Calculated properties

A neutral Y-on-Mg antisite in MgY2S4 in Cmc21 (28 atoms/cell) was studied in GGA-PBEsol, where its avg. 1NN radial relaxation around the defect (+ outward, − inward) equals 0.072 Å and its maximum host-atom displacement equals 0.126 Å.
A neutral Al-on-Ge antisite in La3RhAl3Ge2 in P31m (27-atom cell) was studied in r2SCAN meta-GGA, where its avg. 1NN radial relaxation around the defect (+ outward, − inward) equals -0.005 Å and its maximum host-atom displacement equals 0.082 Å.
A neutral Ti vacancy defect in Ti2WMoTe8 in P-6m2 (48 atoms/cell) was studied in r2SCAN+rVV10 (remark: doubtful: the cell, or its vacuum, may be too small for this result), where its avg. 1NN radial relaxation around the defect (+ outward, − inward) equals 0.076 Å and its maximum host-atom displacement equals 1.005 Å.
Within HSE06 hybrid DFT, a neutral Y-on-Ru antisite in KYRuH6 in F-43m (72 atoms/cell) is found to have an avg. 1NN radial relaxation around the defect (+ outward, − inward) of 0.209 Å and a maximum host-atom displacement of 0.922 Å.
A neutral Nb vacancy (14-fold site) in Nb3Ru4Ga in R-3m (32-atom cell) was studied in r2SCAN meta-GGA (remark: doubtful: the result may have an error that comes from the set-up or the analysis), where its avg. 1NN radial relaxation around the defect (+ outward, − inward) equals -0.026 Å.
A neutral Se vacancy (next to 1 Cd, 2 Mg and 1 Zn) in Mg2CdZnSe4 in Cm (32-atom cell) was studied in HSE06 hybrid DFT, where its avg. 1NN radial relaxation around the defect (+ outward, − inward) equals -0.210 Å and its maximum host-atom displacement equals 1.058 Å.
Within r2SCAN+rVV10, a neutral At-on-Br antisite in GeBrAt in P3m1 (27 atoms/cell) is found to have an avg. 1NN radial relaxation around the defect (+ outward, − inward) of 0.033 Å and a maximum host-atom displacement of 0.034 Å.
Within r2SCAN meta-GGA, a neutral Au vacancy defect (site 2 of 2) in PdAu6Sn in P-6m2 (24 atoms/cell) is found to have an avg. 1NN radial relaxation around the defect (+ outward, − inward) of -0.056 Å and a maximum host-atom displacement of 0.170 Å.
A neutral Sn vacancy defect (site 1 of 2) in CdSnSe2 in P-1 (24 atoms/cell) was studied in r2SCAN meta-GGA, where its avg. 1NN radial relaxation around the defect (+ outward, − inward) equals 0.077 Å and its maximum host-atom displacement equals 0.200 Å.
Within r2SCAN meta-GGA, a neutral Cu-on-In antisite in CuInTe2 (copper indium ditelluride) in R3m (28 atoms/cell) is found to have an avg. 1NN radial relaxation around the defect (+ outward, − inward) of -0.224 Å and a maximum host-atom displacement of 0.278 Å.
A neutral Sn vacancy defect in SrPd2GaSn in P4/nmm (30 atoms/cell) was studied in GGA-PBEsol, where its avg. 1NN radial relaxation around the defect (+ outward, − inward) equals -0.529 Å and its maximum host-atom displacement equals 0.961 Å.
Within r2SCAN meta-GGA, a neutral Ti-on-Cu antisite in Ti2CuAl3 in R-3m (48 atoms/cell) is found to have an avg. 1NN radial relaxation around the defect (+ outward, − inward) of 0.089 Å and a maximum host-atom displacement of 0.100 Å.
Within r2SCAN meta-GGA, a neutral Zn vacancy defect (site 5 of 7) in MgZn7S5Se3 in Cm (32 atoms/cell) is found to have an avg. 1NN radial relaxation around the defect (+ outward, − inward) of -0.002 Å and a maximum host-atom displacement of 0.101 Å.
A neutral Hf-on-vanadium antisite in HfVS4 in P-3m1 (36 atoms/cell) was studied in rVV10, where its avg. 1NN radial relaxation around the defect (+ outward, − inward) equals 0.112 Å.
A neutral Zn vacancy defect (site 2 of 2) in BeZn3S2Se2 in Cmm2 (32 atoms/cell) was studied in r2SCAN meta-GGA, where its avg. 1NN radial relaxation around the defect (+ outward, − inward) equals -0.056 Å and its maximum host-atom displacement equals 0.110 Å.
Within r2SCAN meta-GGA, a neutral Ir vacancy defect in CaNb2Ir2 in I4/mmm (25 atoms/cell) is found to have an avg. 1NN radial relaxation around the defect (+ outward, − inward) of -0.145 Å and a maximum host-atom displacement of 0.166 Å.
A neutral Pt vacancy defect (next to 3 Ag and 9 Pt) in Pt3Ag in P-6m2 (36 atoms/cell) was studied in r2SCAN meta-GGA, where its avg. 1NN radial relaxation around the defect (+ outward, − inward) equals -0.049 Å and its maximum host-atom displacement equals 0.074 Å.
Within r2SCAN meta-GGA, a neutral Cu vacancy defect in Y2AuCuSi2 in P-6m2 (24 atoms/cell) is found to have an avg. 1NN radial relaxation around the defect (+ outward, − inward) of 0.027 Å and a maximum host-atom displacement of 0.050 Å.
A neutral As vacancy defect in Sc7As2Te2 in Imm2 (33 atoms/cell) was studied in r2SCAN meta-GGA, where its avg. 1NN radial relaxation around the defect (+ outward, − inward) equals -0.083 Å and its maximum host-atom displacement equals 0.288 Å.
Within HSE06 hybrid DFT, a neutral O vacancy defect (site 1 of 2) in ScInO3 in R3 (40 atoms/cell) is found to have an avg. 1NN radial relaxation around the defect (+ outward, − inward) of -0.061 Å and a maximum host-atom displacement of 0.560 Å.
A neutral Ir-on-Si antisite in LaIr2GeSi in I4mm (25 atoms/cell) was studied in r2SCAN meta-GGA, where its avg. 1NN radial relaxation around the defect (+ outward, − inward) equals 0.041 Å and its maximum host-atom displacement equals 0.099 Å.
Within r2SCAN meta-GGA, a neutral Al vacancy (site 2 of 3) in In2GaAl3P6 in P3m1 (36-atom cell) is found to have an avg. 1NN radial relaxation around the defect (+ outward, − inward) of -0.007 Å and a maximum host-atom displacement of 0.347 Å.
A neutral Mg vacancy defect in MgSc2Zn in P4mm (32 atoms/cell) was studied in r2SCAN meta-GGA, where its avg. 1NN radial relaxation around the defect (+ outward, − inward) equals -0.037 Å and its maximum host-atom displacement equals 0.207 Å.
Within r2SCAN meta-GGA, a neutral Y vacancy defect in Y2Pd6B in P4/mmm (36 atoms/cell) is found to have an avg. 1NN radial relaxation around the defect (+ outward, − inward) of -0.036 Å and a maximum host-atom displacement of 0.091 Å.
A neutral Al vacancy defect (site 1 of 6) in GaAl3As4 in P3m1 (64 atoms/cell) was studied in r2SCAN meta-GGA, where its avg. 1NN radial relaxation around the defect (+ outward, − inward) equals -0.005 Å and its maximum host-atom displacement equals 0.036 Å.
A neutral Ru vacancy defect in RuIr5 in Cmmm (36 atoms/cell) was studied in r2SCAN meta-GGA, where its avg. 1NN radial relaxation around the defect (+ outward, − inward) equals -0.018 Å and its maximum host-atom displacement equals 0.051 Å.
Within r2SCAN meta-GGA, a neutral Ti vacancy in Li2TiN2 in P-3m1 (45-atom cell) is found to have an avg. 1NN radial relaxation around the defect (+ outward, − inward) of 0.129 Å and a maximum host-atom displacement of 0.150 Å.
A neutral Zn vacancy defect in ZnTiN2 (zinc titanium nitride) in I-42d (40 atoms/cell) was studied in r2SCAN meta-GGA, where its avg. 1NN radial relaxation around the defect (+ outward, − inward) equals 0.161 Å and its maximum host-atom displacement equals 0.162 Å.
A neutral As vacancy defect (site 5 of 5) in Ga6As5Sb in P3m1 (36 atoms/cell) was studied in GGA-PBEsol, where its avg. 1NN radial relaxation around the defect (+ outward, − inward) equals -0.380 Å and its maximum host-atom displacement equals 0.412 Å.
Within r2SCAN meta-GGA, a neutral Ge vacancy in Pt4Pd5Ge4 in P-1 (26-atom cell) is found to have an avg. 1NN radial relaxation around the defect (+ outward, − inward) of -0.024 Å and a maximum host-atom displacement of 0.097 Å.
A neutral Na vacancy in Fr2NaAsBr6 in Fm-3m (40-atom cell) was studied in r2SCAN meta-GGA, where its avg. 1NN radial relaxation around the defect (+ outward, − inward) equals 0.049 Å and its maximum host-atom displacement equals 0.049 Å.
A neutral Sn-on-Cd antisite in Na2CdSnO4 in P2/m (32 atoms/cell) was studied in r2SCAN meta-GGA, where its avg. 1NN radial relaxation around the defect (+ outward, − inward) equals -0.165 Å and its maximum host-atom displacement equals 0.179 Å.